Computed values

Q: What does DFT-HSE06 give for monoclinic Ge1 O4 Tc1 [P2/c]?
A: The computed minimum vertical gap between the valence and conduction bands is 2.90 eV.

Task: estimate the HSE06+D3 result for CuFeInO4 [P2/m].
Answer: computed minimum vertical gap between the valence and conduction bands 3.15 eV, density 6.19 g cm⁻³ and E_hull (compound itself excluded from the hull) 31 meV atom⁻¹

Q: What does DFT-r2SCAN give for orthorhombic gallium ruthenium oxide Ga2RuO6 [Pnnm]?
A: The computed minimum vertical gap between the valence and conduction bands is 1.07 eV.

Task: estimate the DFT-HSE06 result for tetragonal Ba1 Ge1 Te4 Tl2 [P-421c].
Answer: computed minimum vertical gap between the valence and conduction bands 1.15 eV

Q: What does DFT-r2SCAN give for monoclinic indium aluminum nitride In4AlN5 [P21]?
A: The computed minimum vertical gap between the valence and conduction bands is 0.82 eV.

Task: estimate the DFT-HSE06 result for cubic yttrium manganese oxide Y2Mn2O7 [Fd-3m].
Answer: computed minimum vertical gap between the valence and conduction bands 2.71 eV

Task: estimate the DFT-HSE06 result for Ca3NbO5 [P21/c].
Answer: computed minimum vertical gap between the valence and conduction bands 2.18 eV and density 4.13 g cm⁻³

Q: What does DFT-HSE06 give for orthorhombic rubidium magnesium hafnium oxide Rb2MgHfO4 [Pnnm]?
A: The computed minimum vertical gap between the valence and conduction bands is 5.06 eV and the computed Eg (with SOC) is 5.04 eV.

Q: What does DFT-HSE06 give for α-NbO2 [I41/a]?
A: The computed minimum vertical gap between the valence and conduction bands is 1.60 eV, the density is 5.94 g cm⁻³ and the E_hull (compound itself excluded from the hull) is -11 meV atom⁻¹.
Experimentally, it has a density of 5.9 g/cm³ (single crystal, 293 K).

Q: What does r²SCAN+rVV10 give for triclinic chromium tin selenide Cr2SnSe5 [P-1]?
A: The computed minimum vertical gap between the valence and conduction bands is 0.38 eV.

Q: What does r²SCAN+rVV10 give for monoclinic hafnium zirconium tin oxide HfZrSn2O6 [P21/c]?
A: The computed minimum vertical gap between the valence and conduction bands is 0.31 eV.

Task: estimate the DFT-HSE06 result for rhombohedral silver iron fluoride Ag5Fe3F14 [R-3m].
Answer: computed minimum vertical gap between the valence and conduction bands 2.62 eV, density 5.01 g cm⁻³ and E_hull (compound itself excluded from the hull) 12 meV atom⁻¹